DFT results

formula & system & method & remark & result \\
\hline
thermal ALD recipe for CoSi2 that doses cobalt 2,4-pentanedionate (Co(acac)3) and then SiH2I2 onto the Si-terminated CoSi2(111) substrate & doses: 10 Pa for 2 s then 100 Pa for 10 s, with 5 s purges, acac: acetylacetonate & a mean-field microkinetic model on optB88-vdW//rev-vdW-DF2 (worse than guessing on published processes) & this model missed its lab check; growth from the precursor alone may be false; the model has no sink for the precursor's carbon, so any that stays limits growth; no growth of CoSi2, with solid SiO2 favoured; that may be false, as this functional puts deposition too far uphill & net GPC (Co, 100 °C) 0.00 atoms/nm²; net GPC (Si, 100 °C) 0.00 atoms/nm² \\
thermal AB-cycle ALD of CoSi (A = CoCl2, B = SiH2Cl2) on Co/Si-terminated CoSi(100) & doses: 10 Pa for 2 s then 100 Pa for 10 s, with 5 s purges & a mean-field microkinetic model on r2SCAN+rVV10//rev-vdW-DF2 (worse than guessing on published processes) & this model missed its lab check; growth from the precursor alone may be false; some by-products' volatility is assumed; the slab's lower magnetic state isn't used; self-limited growth, off the film's composition; the amount may depend on the film's assumed reach & net GPC (Co, 400 °C) 18 atoms/nm²; net GPC (Si, 400 °C) 36 atoms/nm² \\